DFT results

shorted capacitor of wurtzite Al0.67Sc0.33N (0001) on Mo(110) and under Ru(0001), 8 cation planes thick, ordered alloy with zigzag chains of the rarer cation, bcc Mo and hcp Ru strained to fit the film, abrupt single-domain model, polarized toward the top interface, at the interface that the polarization points away from | r²SCAN+rVV10 (remark: not checked against measurements) | areal density of contacts from the film's N to the electrode's Mo 19.3 per nm² | shortest length of contacts from the film's N to the electrode's Mo 2.06 Å | mean length of contacts from the film's N to the electrode's Mo 2.33 Å | areal density of contacts from the film's Al to the electrode's Mo 13.3 per nm² | shortest length of contacts from the film's Al to the electrode's Mo 2.66 Å | mean length of contacts from the film's Al to the electrode's Mo 2.92 Å